Computed values

RPBE gives the (130) surface of Zr3InN (Cmcm) a NH adsorption energy (RPBE) of -1.63 eV, a NH₂ adsorption energy (RPBE) of -1.26 eV and a difference in adsorption energies ΔΔE_ads(NH − NH₂) at the RPBE level of -0.37 eV. RPBE gives AlMo₂(01-11) surface (P-3m1) a NH adsorption energy (RPBE) of -0.52 eV, a NH₂ adsorption energy (RPBE) of -0.62 eV and a difference in adsorption energies ΔΔE_ads(NH − NH₂) at the RPBE level of 0.10 eV. RPBE predicts that Al₁₃Rh₄(010) surface (C2/m) has a NH adsorption energy (RPBE) of -0.70 eV, a NH₂ adsorption energy (RPBE) of -1.01 eV and a difference in adsorption energies ΔΔE_ads(NH − NH₂) at the RPBE level of 0.31 eV.